Calculated properties

At the r2SCAN+rVV10 level, BiOS (space group I4/mmm, no. 139) shows a volume of 18.7 Å³/atom.
According to r2SCAN meta-GGA, ScNi27Si26 (space group Pm-3m, no. 221) has a density of 6.53 g/cm³, an energy above competing phases of 246 meV/atom, a cohesive energy of 4.91 eV/atom and a states at Fermi level of 0.25 per eV per atom.
According to r2SCAN meta-GGA, W7Ni6 (space group R-3m, no. 166) has a theoretical band gap of 0.00 eV.
According to r2SCAN+rVV10, A15 Mo3Sn (space group Pm-3n, no. 223) has an elongation of the equilibrium shape of 1, a flatness of the equilibrium shape of 1, a share of the equilibrium shape on its main form of face of 45 %, a mean surface energy of the equilibrium shape of 2.585 J/m², a formation energy of a 5 nm particle of 0.354 eV per atom and a sphericity of the equilibrium shape of 0.97.
According to r2SCAN meta-GGA, K2W2O7 (space group P21/c) has an electronic permittivity by r2SCAN of 3.80.
At the DD-r2SCANH with spin-orbit coupling level, Mg3CdSe4 (space group P-43m, no. 215) shows a theoretical band gap of 3.69 eV.
At the r2SCAN0 level, Ca8Pt7TiF48 (space group R-3, no. 148) shows a volume of 14.9 Å³/atom.
At the HSE06 hybrid DFT level, CdSiAsP (space group I212121) shows a volume of 22.6 Å³/atom.
According to r2SCAN meta-GGA, the (111) face of Nb3Mo2Ru (space group P4/mmm, no. 123) has a work function of 4.27 eV.
According to r2SCAN meta-GGA, LuNiIr (space group Imma) has a shear modulus of 73 GPa and a Young's modulus of 195 GPa.
At the HSE06 hybrid DFT level, Tl2CdBr8 (space group C2/m) shows a theoretical band gap of 2.04 eV.
According to r2SCAN meta-GGA, the (10-1) face of BaSr5O6 (space group C2/m, no. 12) has a surface energy of 0.56 J/m2.